DFT results

[LAK] Sn2GeSiC2N8 in Pm (remark: doubtful): average electron effective mass = 0.44 m₀
[PBE] GeHf2O6 in C222: average electron effective mass = 0.64 m₀
[LAK] Sn3SiC4 in P-43m: average electron effective mass = 1.24 m₀
[LDA] Cs2CdHgCl6 in Fm-3m: average electron effective mass = 0.19 m₀
[PBE+rVV10L] YBi2SbS6 in Cm: average electron effective mass = 0.32 m₀
[PBE+D3(BJ)] MgZnGeSiO6 in R3: average electron effective mass = 0.32 m₀
[r²SCAN] brucite-type H2NiO2, two-dimensional structure, 2 layers: average electron effective mass = 0.72 m₀
[PBEsol] YScAl2N4 in Cmmm: average electron effective mass = 0.22 m₀
[r²SCAN] Sc3Ga2B4Al3N12 in P3: average electron effective mass = 0.68 m₀
[PBEsol] Na2TaNbO6 in C2 (remark: doubtful): average electron effective mass = 2.29 m₀
[r²SCAN] B2 CsCl: average electron effective mass = 0.57 m₀
[PW91] AlGa3B2P6 in Pm: average electron effective mass = 0.49 m₀
[TPSS] InGa2Al3P6 in P31m: average electron effective mass = 0.30 m₀
[r2SCAN+D3(BJ)] WMoS2Te2 in Cm, two-dimensional structure, 1 layer: average electron effective mass = 0.47 m₀
[PBE] ScAlO3 in R3c (remark: doubtful): average electron effective mass = 2.83 m₀
[PBE] 1T-HfS2, two-dimensional structure, 2 layers: average electron effective mass = 0.45 m₀